First-principles data

hydroxylated (101) face of α-cristobalite SiO2 with 4.9 OH nm⁻² present as single silanols, band of the O-H stretch of OH bonded to Si (one mode per cell) at the reacting site before the step O-SiMe3* + ZnEt2 → O-ZnEt* + SiMe3Et (earlier: SiMe3(NMe2) binds at O-H and loses NMe2 as HNMe2), slab model with a cell area of 1.6 nm² by PBEsol => mean bond length ⟨r⟩ of the stretching bonds 0.975 Å